## AuZnGa in No. 157, copper substitutional on gold (CuAu) (next to 6 Ga and 3 Zn), 1 in 9
r2SCAN results
DOS near E_F (about ±0.4 eV): 0.268 states/eV per atom

## hcp Fe in No. 194
PBEsol results
DOS near E_F (about ±0.2 eV): 1.175 states/eV per atom
average Fermi velocity: 3.710 10⁵ m/s

## MgCoGeO4 in No. 74, tin substitutional on germanium (SnGe), 1 in 4
HSE06 results
calculated occupied-unoccupied gap: 3.133 eV
net spin magnetic moment per cell: 0.000 Bohr magnetons
maximum site-projected spin moment: 2.502 Bohr magnetons

## BaCa5 in No. 12
SevenNet-l3i5 (machine-learned potential) results
cell volume per atom: 45.3 Å³ per atom

## AuI in P42/ncm, Te substituting for I, under +3% of biaxial strain in the (001) plane, 6.25% Te
PBE+D3(BJ) results
lattice parameter a: 4.398 Å
lattice constant c: 13.38 Å
⟨d_NN⟩ (dopant site, 2-fold coordination): 2.572 Å
relative change in mean atomic volume: -0.694 %

## LiLu4AlSe8 in No. 216
PBEsol+D3(BJ) results
calculated largest spacing between adjacent energy levels near the Fermi level: 0.534 eV
calculated occupied-unoccupied gap: 0.534 eV

## Mn2SbBi in No. 187, (11-20) facet, 6.3 Å film
PBE results
DOS near E_F (about ±0.2 eV): 0.500 states/eV per atom
degree of spin polarisation around E_F: -5.64 %
maximum site-projected spin moment: 3.711 Bohr magnetons

## IrPd in P4/mmm, (110) surface, 3.9 Å film
PBEsol results
WF: 5.42 eV

## Ga4TeSe2S in No. 156, neutral gallium on the selenium site (GaSe) (site 1 of 2), 32-atom cell, from the pure elements
PBE+D3(BJ) results
E_f: 2.83 eV

## CoNiSi2 in No. 31, neutral nickel on the silicon site (NiSi) (site 1 of 2), under -1.5% of biaxial strain in the (100) plane (on the ordered crystal's own axes), 32-atom cell, from the pure elements
MACE-MPA-0 (machine-learned potential) results
E_f: 1.95 eV

## Li3Cd in No. 225
PET-OMAD-S (machine-learned potential) results
formation energy from the elements: -0.18 eV/atom

## InAlSb2 in P3m1, (11-20) surface, 4.5 Å film
optB88-vdW results
EA: 3.79 eV

## NbS2, neutral S vacancy in a sheet, 36-atom cell, S-rich
SevenNet-l3i5 (machine-learned potential) results
E_f: 2.02 eV

## Y4P2SeS2 in P-42m
LDA results
remark: doubtful: it includes the strain energy of another functional's geometry
energy of mixing ΔE_mix (reference states: Y4P2Se3 and Y4P2S3, both in space group P-43m): -4.742 meV per atom

## Al4ZrTiO10 in Amm2
rigid-ion Morse (force field) results
Debye temperature Θ_D from the average sound velocity: 682.4 K

## Zr4C3N in R-3m, P substituting for C (site 2 of 2), 1 in 12
PET-OMAD-S (machine-learned potential) results
substitution energy: 0.09 eV

## ZrSnS2Se2 in No. 6, two-dimensional (2D) nanosheet, 3 layers
PBE+D3(BJ) results
remark: doubtful
WF: 6.00 eV

## NaMo3S3 in No. 176, (0001) facet, 4.4 Å film
LDA results
ionization potential: 4.46 eV

## GeSb2SeTe3 in No. 160, two-dimensional (2D) nanosheet, 2 layers
rev-vdW-DF2 results
remark: doubtful
WF: 5.24 eV

## GeSi4 in No. 160, neutral silicon vacancy (VSi) (site 3 of 8), 30-atom cell, Ge-rich
r2SCAN results
remark: doubtful: it includes the strain energy of another functional's geometry
E_f: 3.36 eV

## ScAu2 in I4/mmm, (100) surface, 8.8 Å film
r2SCAN results
remark: doubtful: it includes the strain energy of another functional's geometry
γ_surf: 1.71 J/m2

## CoCu in No. 187, (11-20) facet, 6.1 Å film
PW91 results
DOS near E_F (about ±0.2 eV): 1.095 states/eV per atom
maximum site-projected spin moment: 1.920 Bohr magnetons

## Bi2Sb2SeS3Te2, two-dimensional (2D) nanosheet
r2SCAN results
remark: doubtful
ionization potential: 6.11 eV

## TiSiO4 in Cmmm, (100) surface, 9.4 Å film
HSEsol results
calculated energy gap: 2.10 eV

## Mg3Al3Cd in No. 8
PET-OMat-S (machine-learned potential) results
cell volume per atom: 19.9 Å³ per atom

## ZrTiSi2 in No. 31, (010) facet, 20.3 Å film
PBEsol results
remark: doubtful: it includes the strain energy of another functional's geometry
γ_surf: 2.74 J/m2

## pyrochlore In2Mn2O7, neutral oxygen vacancy (VO) (2-fold site), 44-atom cell
PBE results
average nearest-neighbor outward relaxation at the defect site: 0.004 Å
maximum displacement of a host atom from its unrelaxed position: 0.229 Å

## InAuNiSn in No. 156, (11-20) facet, 6.3 Å film
PBE results
DOS near E_F (about ±0.2 eV): 0.561 states/eV per atom

## wurtzite AlP in No. 186, neutral phosphorus on the aluminum site (PAl), 36-atom cell, P-rich
SevenNet-l3i5 (machine-learned potential) results
E_f: 0.52 eV

## body-centered tetragonal In, (001) facet, 4.6 Å film
PW91 results
remark: doubtful
DOS near E_F (about ±0.2 eV): 0.822 states/eV per atom

## PdNiSi2 in No. 11, (010) facet, 8.4 Å film
LDA results
WF: 4.99 eV

## CuAg3I4 in No. 215
PBEsol results
longitudinal acoustic velocity (polycrystalline average): 2.861 km s⁻¹
transverse wave speed c_T in a polycrystalline solid: 1.171 km s⁻¹
Debye temperature Θ_D from the average sound velocity: 125.0 K